DFT results

compound & case & theory & remark & Q_Bader of Rh (ground state) [e] & final-state Bader charge of Rh, including the core-hole charge [e] & range of initial-state Rh 3d5/2 core-level shifts among like atoms (max − min) [eV] \\
\hline
bare Rh(111) surface & surface Rh atom (bonded to 9 Rh, and to I of the adsorbate; level with the adsorbate-free surface's top heavy atom; one of 7 alike) beside reacted TiI4 (split into I3Ti (on Rh) and I (on Rh)), coverage 1.01 per nm² & r²SCAN on r²SCAN+rVV10 geometries & other products may be lower & -0.03 & -0.14 & 0.13 \\